{"formula": "MoSi2 (C11b), (112)[1-10] symmetric tilt GB, Sn on Mo site", "case": "segregation site: most open Mo, boundary area per solute atom = 0.82 nm²", "xc": "r2SCAN meta-GGA", "remark": "not checked against measurements", "bulk-to-segregation-site energy difference for the solute, substitutional in bulk MoSi2 as reference (negative = exothermic segregation) [eV]": -2.23}